* BiVN2F2 [Cmmm], +6.75% shear strain between [001] and [100]: HSE maximum local spin moment 1.391 Bohr magnetons
* BiMnSe3 [C2/m], on the lattice of BiMnS3: HSE maximum local spin moment 3.468 Bohr magnetons